Calculated properties

Formula, Space group, System, Theory, Volume [Å³ per atom]
Nd2GaScO6, P4/mmm, at 10 GPa, DFT (LDA), 11.2